Simulation summary

encounter complex for gas-phase conversion of MoF₆ and AlI₃ into MoF₅I and AlFI₂ by ligand exchange, multiplicity: singlet
functional: ωB97X-D3(BJ)
Al-F internuclear distance for the bond formed in going from reactants to products: 1.96 Å
MBO(Al–F) for the bond formed during the reaction: 0.34

encounter complex for gas-phase conversion of RuOF₄ and AlH₃ into RuH(O)F₃ and AlH₂F by ligand exchange, multiplicity: singlet
functional: ωB97X-D3(BJ)
Al-F internuclear distance for the bond formed in going from reactants to products: 1.99 Å
MBO(Al–F) for the bond formed during the reaction: 0.30

the product complex of the gas-phase ligand exchange InF3 + AlH3 → InHF2 + AlH2F, singlet
functional: ωB97X-D3(BJ)
Al-F internuclear distance for the bond formed in going from reactants to products: 1.66 Å
MBO(Al–F) for the bond formed during the reaction: 1.09

the transition state of the gas-phase ligand exchange ReF6 + Al(CH3)3 → Re(CH3)F5 + Al(CH3)2F, doublet path
functional: ωB97X-D3(BJ)
interatomic distance R(Al-F) of the incipient bond: 2.03 Å
Mayer bond index for the forming Al-F bond: 0.27

the gas-phase ligand exchange AlF3 + SiH2Cl2 → AlClF2 + SiH2ClF
functional: ωB97X-D3(BJ)
reacting Al-F bond length in reactant 1: 1.64 Å
Al–F Mayer bond order in the first reactant (reacting bond): 1.15
Hirshfeld stockholder charge of the first reactant's aluminum atom: 0.86 e
Si–Cl bond length (reacting bond, second reactant): 2.04 Å
MBO of the reacting Si–Cl bond in reactant 2: 1.18
net atomic charge of Si in the second reactant from Hirshfeld analysis: 0.35 e

GaF₃ + AlH₃ → GaHF₂ + AlH₂F TS (ligand exchange, gas phase), step 2 of the 2-step path with 2S+1 = 1
functional: ωB97X-D3(BJ)
Al-F internuclear distance for the bond formed in going from reactants to products: 1.70 Å
MBO(Al–F) for the bond formed during the reaction: 0.87

product complex of the vapor-phase ligand redistribution InF₃ + AlCl₃ → InClF₂ + AlCl₂F, multiplicity: singlet
functional: ωB97X-D3(BJ)
Al-F internuclear distance for the bond formed in going from reactants to products: 1.64 Å
MBO(Al–F) for the bond formed during the reaction: 1.15

gaseous AlF3(py)⁺, doublet, cation of: trifluoro(pyridine)aluminium
functional: ωB97X-D3(BJ)
center–ligand internuclear distance R(Al–F): 1.655 Å
distance between Al and N: 2.080 Å
smallest ∠(F–Al–F): 118 deg
widest F–Al–F angle: 122 deg
minimum F-Al-N angle: 93 deg
maximum F-Al-N angle: 97 deg

intermediate in the gas-phase ligand-exchange reaction AlF₃ + AlH(CH₃)₂ → AlHF₂ + Al(CH₃)₂F, on the singlet surface, new bonds made with the old ones still present
functional: ωB97X-D3(BJ)
Al-F internuclear distance for the bond formed in going from reactants to products: 1.86 Å
MBO(Al–F) for the bond formed during the reaction: 0.52

AlF₃ + SiH₂Cl₂ → AlHF₂ + SiHCl₂F TS (ligand exchange, gas phase), on the singlet surface
functional: ωB97X-D3(BJ)
r(Al–F) for the bond being broken: 1.78 Å
Al–F Mayer BO (bond being broken): 0.65
r(Si–H) for the bond being broken: 1.68 Å
Si–H Mayer BO (bond being broken): 0.49
interatomic distance R(Al-H) of the incipient bond: 1.67 Å
Mayer bond index for the forming Al-H bond: 0.48

encounter complex for gas-phase conversion of RhF₆ and AlH₃ into RhHF₅ and AlH₂F by ligand exchange, multiplicity = 4
functional: ωB97X-D3(BJ)
Al-F internuclear distance for the bond formed in going from reactants to products: 1.76 Å
MBO(Al–F) for the bond formed during the reaction: 0.78

gas-phase ligand exchange between RhF₆ and Al(CH₃)₃ to form Rh(CH₃)F₅ and Al(CH₃)₂F
functional: ωB97X-D3(BJ)
Al-F bond length in the second product (bond formed by the reaction): 1.67 Å
Mayer's bond order for the new aluminum-fluorine bond in the second-listed product: 1.06
Hirshfeld charge on Al in the second product: 0.65 e

product complex of the vapor-phase ligand redistribution WF₆ + Al(C₂H₅)₃ → W(C₂H₅)F₅ + Al(C₂H₅)₂F, multiplicity: singlet
functional: ωB97X-D3(BJ)
Al-F internuclear distance for the bond formed in going from reactants to products: 1.82 Å
MBO(Al–F) for the bond formed during the reaction: 0.57

MoF₆ + AlH(CH₃)₂ → MoHF₅ + Al(CH₃)₂F TS (ligand exchange, gas phase), step 1 of the 2-step path with 2S+1 = 1
functional: ωB97X-D3(BJ)
Al-F internuclear distance for the bond formed in going from reactants to products: 2.08 Å
MBO(Al–F) for the bond formed during the reaction: 0.20

an intermediate of the gas-phase ligand exchange ZrF4 + Al(CH3)2Cl → ZrClF3 + Al(CH3)2F, singlet, with both the old and the new bonds
functional: ωB97X-D3(BJ)
Al-F internuclear distance for the bond formed in going from reactants to products: 1.80 Å
MBO(Al–F) for the bond formed during the reaction: 0.59

gaseous AlF(NH2)2⁻, doublet, anion of: diamidofluoroaluminium
functional: ωB97X-D3(BJ)
remark: the ion is at best metastable
distance between Al and F: 1.709 Å
center–ligand internuclear distance R(Al–N): 1.846 Å
minimum F-Al-N angle: 108 deg
maximum F-Al-N angle: 115 deg
N–Al–N angle: 111 deg

formation of Al(SiH₂F)F₂ from AlF₃ and SiH₂ via gas-phase insertion
functional: ωB97X-D3(BJ)
reacting Al-F bond length in reactant 1: 1.64 Å
Al–F Mayer bond order in the first reactant (reacting bond): 1.15
Hirshfeld stockholder charge of the first reactant's aluminum atom: 0.86 e

gaseous AlF2, name: aluminium difluoride
functional: ωB97X-D3(BJ)
center–ligand internuclear distance R(Al–F): 1.653 Å
F–Al–F angle: 119 deg

SiF₄ + Al(CH₃)₃ → SiF₃CH₃ + Al(CH₃)₂F TS (ligand exchange, gas phase), on the singlet surface
functional: ωB97X-D3(BJ)
interatomic distance R(Al-F) of the incipient bond: 1.96 Å
Mayer bond index for the forming Al-F bond: 0.36

product complex of the vapor-phase ligand redistribution MoF₅ + AlCl₃ → MoClF₄ + AlCl₂F, multiplicity = 2
functional: ωB97X-V
Al-F internuclear distance for the bond formed in going from reactants to products: 1.79 Å
MBO(Al–F) for the bond formed during the reaction: 0.66

intermediate in the gas-phase ligand-exchange reaction RhF₆ + Al(CH₃)₃ → Rh(CH₃)F₅ + Al(CH₃)₂F, quartet, whose only reacting bonds are the old Rh-F and the new Al-F
functional: ωB97X-D3(BJ)
Al-F internuclear distance for the bond formed in going from reactants to products: 1.88 Å
MBO(Al–F) for the bond formed during the reaction: 0.48

product complex of the vapor-phase ligand redistribution MoOF₄ + Al(CH₃)₂Cl → MoOClF₃ + Al(CH₃)₂F, multiplicity: singlet
functional: ωB97X-V
Al-F internuclear distance for the bond formed in going from reactants to products: 1.80 Å
MBO(Al–F) for the bond formed during the reaction: 0.61

product complex of the vapor-phase ligand redistribution GaF₃ + Al(CH₃)₃ → Ga(CH₃)F₂ + Al(CH₃)₂F, multiplicity: singlet
functional: ωB97X-D3(BJ)
Al-F internuclear distance for the bond formed in going from reactants to products: 1.83 Å
MBO(Al–F) for the bond formed during the reaction: 0.58

the product complex of the gas-phase ligand exchange MoF6 + AlH(CH3)2 → MoHF5 + Al(CH3)2F, singlet
functional: ωB97X-D3(BJ)
Al-F internuclear distance for the bond formed in going from reactants to products: 1.65 Å
MBO(Al–F) for the bond formed during the reaction: 1.11